First-principles data

## dissociation of adsorbed CCN into adsorbed C2 and an adsorbed N atom on Si-terminated MnP-type RhSi(011) (axes b < a < c)
optB88-vdW//rev-vdW-DF2 results
remark: the same calculation in rev-vdW-DF2 missed its lab check
energy barrier for the surface reaction from the adsorbed initial state: 2.46 eV

## the reaction cyclo[C(CHCH2)CCCHCH]* → cyclo[C(CHCH)CCCHCH]* + H* on Si-terminated NiSi2(111)
r2SCAN+rVV10//rev-vdW-DF2 results
remark: the same calculation in rev-vdW-DF2 missed its lab check
energy barrier for the surface reaction from the adsorbed initial state: 1.34 eV